First-principles data

PBE+rVV10L predicts that ordered Al0.875In0.125P0.75As0.25 in C2 (remark: doubtful: it includes the strain energy of another functional's geometry) has a ΔE_mix vs. I212121 In4P3As and I212121 Al4P3As of 6.236 meV per atom.